First-principles data

With optB88-vdW, we obtain for H2S on clean C54-TiSi2(001) (coverage 0.64 per nm², reacted: split into SH (on Si and Ti) and H (on Si and Ti), 1 S-H bond opened) (remark: not checked against measurements; the thin slab distorts; the surface is metastable, as it has a lower form; other products may be lower) a reactive adsorption energy from the gas (negative if exothermic) of -1.76 eV. Calculations on acetylacetone (enol) adsorbed on hydroxylated hexagonal La2O3(0001), with 10.0 OH per nm² (coverage 0.83 per nm², reacted: split into C5H7O2 (on La) and H (on O), 1 O-H bond opened) with r²SCAN+rVV10 (remark: not checked against measurements; one of several forms of this termination; the surface is metastable, as it has a lower form; other products may be lower) yield a reactive adsorption energy from the gas (negative if exothermic) of -1.63 eV. With r²SCAN+rVV10, we obtain for SiH(NMe2)3 adsorbed on dried amorphous SiO2, with strained, exposed Si and 1.4 free OH per nm² (coverage 0.69 per nm², reacted: split into SiC4H13N2 (on O) and C2H6N (on Si), 1 Si-N bond opened) (remark: this method missed its lab check; one small patch, and a learned potential made the glass; the surface is metastable, as it has a lower form; other products may be lower) a reactive adsorption energy from the gas (negative if exothermic) of -3.77 eV. Calculations on BuSH adsorbed on bare θ-TaN(0001), ending in Ta (coverage 1.12 per nm², reacted: split into C4H8 (on Ta), S (on Ta) and 2 × H (on Ta), 1 S-C, 1 C-H and 1 S-H bonds opened) with vdW-DF2 (remark: the same calculation in r2SCAN+rVV10 missed its lab check; the surface is metastable, as it has a lower form; other products may be lower) yield a reactive adsorption energy from the gas (negative if exothermic) of -4.79 eV. Calculations on MeCHO adsorbed on Si(100)-(2×1), with one Cl on each dimer atom (coverage 0.85 per nm², reacted: its O on 1 Si, 1 of its C on 1 Si, inserted into a surface bond, and in the surface 1 Si-Si bond opened) with RPBE-D3//r²SCAN+rVV10 (remark: not checked against measurements; other products may be lower) yield a reactive adsorption energy from the gas (negative if exothermic) of -0.40 eV. With ωB97M-V//r²SCAN+rVV10, we obtain for InMe3 adsorbed on Si0.5Ge0.5(100)-(2×1), with one Cl on each dimer atom (coverage 0.82 per nm², reacted: split into InCH3Cl (with Cl from the surface, on Si) and C2H6 (unbound), 2 In-C bonds opened and 1 C-C bond formed) (remark: not checked against measurements; one random arrangement of the alloy; other products may be lower) a reactive adsorption energy from the gas (negative if exothermic) of -1.75 eV. With r²SCAN+rVV10, we obtain for ZnEt2 adsorbed on Ge(100)-(2×1), with one OH and one H on each dimer, and every OH on the same side of the row (coverage 0.78 per nm², reacted: split into ZnC2H6O (with OH from the surface, on O) and C2H5 (on Ge), 1 Zn-C bond opened) (remark: not checked against measurements; other products may be lower) a reactive adsorption energy from the gas (negative if exothermic) of -1.57 eV. With rev-vdW-DF2, we obtain for OH on bare TiN(111) (Ti termination) (coverage 1.08 per nm², reacted: split into O (on Ti) and H (on Ti), 1 O-H bond opened) (remark: the same calculation in r2SCAN+rVV10 missed its lab check; other products may be lower) a reactive adsorption energy from the gas (negative if exothermic) of -7.62 eV. Calculations on trisilylamine adsorbed on bare monoclinic HfO2(-111) (coverage 0.76 per nm², reacted: split into SiH3 (on O) and Si2NH6 (on Hf), 1 Si-N bond opened) with ωB97M-V//r²SCAN+rVV10 (remark: not checked against measurements; other products may be lower) yield a reactive adsorption energy from the gas (negative if exothermic) of -2.78 eV. With HSE06-D3//r²SCAN+rVV10, we obtain for the TMGa precursor adsorbed on a bare (10-10)-oriented AlN substrate (coverage 1.08 per nm², reacted: split into GaCH3 (on Al and N) and 2 × CH3 (on Al), 2 Ga-C bonds opened) (remark: not checked against measurements; other products may be lower) a reactive adsorption energy from the gas (negative if exothermic) of -2.83 eV. With rev-vdW-DF2, we obtain for WCl5 on Mo(110) with one threefold-hollow O per two surface Mo atoms in a (2×1) arrangement (coverage 0.89 per nm², reacted: split into WCl4 (on Mo and O) and Cl (on Mo), 1 W-Cl bond opened) (remark: not checked against measurements; other products may be lower) a reactive adsorption energy from the gas (negative if exothermic) of -3.26 eV. With RPBE-D3//r²SCAN+rVV10, we obtain for adsorbed H2Se on the hydroxylated (-111) surface of monoclinic ZrO2, with 4.5 bridging OH groups per nm² (coverage 0.75 per nm², reacted: split into SeH (on Zr) and H (on O), 1 Se-H bond opened) (remark: not checked against measurements; other products may be lower) a reactive adsorption energy from the gas (negative if exothermic) of -1.18 eV. With HSE06-D3//r²SCAN+rVV10, we obtain for ClF3* on rutile TiO2(110) chlorinated with 2.6 on-top and 2.6 bridging Cl per nm² (coverage 0.87 per nm², reacted: split into F2Cl (on Cl) and F (on Ti), 1 Cl-F bond opened) (remark: not checked against measurements; depends on the slab's thickness; other products may be lower) a reactive adsorption energy from the gas (negative if exothermic) of -1.46 eV. With r²SCAN+rVV10, we obtain for WCl6 on the bare CoSi2(111) surface, terminated by a complete Si-Co-Si trilayer (coverage 0.91 per nm², reacted: split into WCl5 (on Co and Si) and Cl (on Si), 1 W-Cl bond opened) (remark: not checked against measurements; other products may be lower) a reactive adsorption energy from the gas (negative if exothermic) of -2.90 eV. Calculations on PH3 adsorbed on bare RuAl(110) (coverage 1.00 per nm², reacted: split into PH (on Ru) and 2 × H (on Ru), 2 P-H bonds opened) with r²SCAN+rVV10 (remark: this method missed its lab check; other products may be lower) yield a reactive adsorption energy from the gas (negative if exothermic) of -3.61 eV. Calculations on SiMe3Cl adsorbed on Ru(0001), with a quarter layer of O in hcp hollows (2×2) (coverage 0.99 per nm², reacted: split into SiC3H9 (on O) and Cl (on Ru), 1 Si-Cl bond opened) with vdW-DF2 (remark: not checked against measurements; other products may be lower) yield a reactive adsorption energy from the gas (negative if exothermic) of -1.51 eV.